First-principles data

| compound | symmetry | functional | formation energy [eV/atom] |
|---|---|---|---|
| PtLi2Br6 | P-31m | r2SCAN+rVV10 | -0.99 |